{"compound": "cubic perovskite lead titanium oxide", "system": "started as Pmmm", "method": "PBE0", "remark": "doubtful: it includes the strain energy of another functional's geometry", "energy relative to the P4mm phase [meV/atom]": 31.97}
{"compound": "NaC (disodium acetylide)", "space_group": "I4₁/acd", "method": "DFT (LDA)", "C33 [GPa]": 65.27, "C44 [GPa]": 14.81, "isotropic Poisson ratio (VRH)": 0.295, "longitudinal wave velocity of the polycrystalline aggregate [km s⁻¹]": 5.898, "transverse elastic wave velocity in the polycrystal [km s⁻¹]": 3.179, "Debye temperature Θ_D from the average sound velocity [K]": 414.5}
{"compound": "Mg₃Hf₂O₇", "space_group": "Cmc2₁", "system": "+4.5% biaxial strain in the (001) plane", "method": "DFT (r2SCAN)", "E_strained − E_unstrained [meV/atom]": 36.50, "half-trace of the in-plane stress tensor (compression negative) [GPa]": 9.876}
{"compound": "W3MoSe6Te2", "space_group": "P3m1", "method": "GW (G0W0 from PBE)", "calculated lowest direct band-gap energy E_dir [eV]": 1.513}